| crystal | symmetry | theory | result |
|---|---|---|---|
| W₄V₂C₃N₃ | P3m1 | MS-PBEl | electronic DOS in a window of about ±0.4 eV centered on the Fermi energy 0.287 states/eV per atom |
| Pb₂GeTe₃ | Immm | PET-MAD-S 1.6 (machine-learned potential) | volume per atom 32.4 Å³ per atom |